Computed values

PBE predicts that MoAs2 (C2/m) (+3.6% shear strain between [001] and [010]) has a near-Fermi-level density of states (DOS, window half-width ≈ 0.2 eV) of 0.351 states/eV per atom.